Computed values

compound  space group  system  expt.  method  remark  result
silver copper fluoride (Ag$_{2}$CuF$_{4}$)  Cmce, No. 64  +1% biaxial strain in the (001) plane, other dimensions held  -  RS-DDH  -  largest spin moment on one atom 0.786 μB
strontium tantalum oxide (SrTa$_{4}$O$_{11}$)  P6$_{3}$22, No. 182  -1% uniaxial strain along [1-100]  -  GGA-PBEsol  -  electron effective mass 4.16 m_e
potassium silver oxide (KAgO$_{2}$)  Pmmm, No. 47  -2% biaxial strain in the (001) plane  -  AM05  -  electron effective mass 0.71 m_e
sodium magnesium tin sulfide (Na$_{2}$MgSnS$_{4}$)  I$\bar{4}$2m, No. 121  -  -  GGA-PBEsol  -  lowest optical phonon at the zone centre (negative if imaginary) 58.45 cm⁻¹; mean electronic relative permittivity 5.377; long-wavelength refractive index (mean over directions) 2.319; birefringence (extraordinary less ordinary index) 0.162
uranium iridium antimonide (UIrSb)  F$\bar{4}$3m, No. 216  -  -  MACE-MPA-0 (machine-learned potential)  without LO-TO splitting  highest zone-center phonon 145 cm-1
Cr5B3  I4/mcm  -0.75% biaxial strain in the (001) plane  unstrained Cr5B3 (I4/mcm): band gap = 0 eV (metallic, no gap)  GGA-PBEsol  -  computed band gap 0.00 eV
tantalum niobium carbide (TaNbC$_{2}$)  P$\bar{3}$m1, No. 164  at 16 GPa  -  r²SCAN  -  volume 12.4 Å³/atom
Na2UF8  I4/mmm, #139  +2.4% equibiaxial strain in (001)  -  GGA-PBEsol  -  hole mass (harmonic mean over directions) 4.377 m_e; energy relative to the unstrained cell 1.679 meV/atom; mean in-plane stress, positive in tension 0.731 GPa